With PET-OMat-S (machine-learned potential), we obtain for Rb2HfBr6 (space group I4/m) a volume of 37 Å³ per atom.

With SevenNet-0 (machine-learned potential), we obtain for HfSi4C5 (space group P3m1) a lowest optical phonon at the zone centre (negative if imaginary) of 65.27 cm⁻¹.